First-principles data

| Crystal | Symmetry | Functional | Average distance between Zn and its 5 nearest neighbours [Å] | Average distance between Hg and its 5 nearest neighbours [Å] |
|---|---|---|---|---|
| Y2Au2Zn2Hg | C2/m, monoclinic | r2SCAN | 2.649 | 2.914 |